Within r²SCAN ΔSCF, Ga on Zr's site next to Ta on Zr's site in monoclinic ZrO2 (space group P21/c) (charge 0, atom: Ga with 6 O at 1.92 to 2.22 Å, part of the defect) (remark: such values missed their lab check, which had only other elements) is found to have a Ga 2p XPS chemical shift vs. Ga on the Zr site (q = -1) of 0.14 eV, an initial-state contribution to the Ga 2p core-level shift relative to substitutional Ga on the Zr site in charge state -1 of 0.14 eV and a final-state component of the Ga 2p CLS (vs. Ga_Zr with q = -1) of 0.00 eV.
a bilayer of GaSe-type Ga2SeTe (Se-Ga-Ga-Te from the bottom) in AbbA CbbC stacking (site letters run upward through the stack, cations lowercase and anions uppercase) was studied in rev-vdW-DF2 with spin-orbit coupling (remark: not checked against measurements), where its energy of the valence band top at the Gamma point measured from the vacuum level above equals -4.721 eV, its VBM weight on layer 1 from the bottom equals 100 %, its VBM weight on layer 2 from the bottom equals 0.00 %, its CBM at Γ vs. vacuum (top surface) equals -4.151 eV, its fraction of the CBM probability density in layer 1 from the bottom equals 24 % and its fraction of the CBM probability density in layer 2 from the bottom equals 76 %.